Computed values

β-Ga₂O₃, substitutional nickel on the gallium site, octahedral Ga site, +1 charge state, free-carrier scattering neglected, defect concentration 1×10²⁰ cm⁻³
functional: HSE06 (partly with r2SCAN force constants) + T-matrix and Boltzmann transport
remark: the same calculation in r2SCAN missed its lab check on dopants that give free carriers; the change in the bonds probably reaches beyond the atoms calculated; the longest shear waves are probably too slow
mean phonon-defect scattering rate from the mass change alone (1 THz): 0.0020 ns⁻¹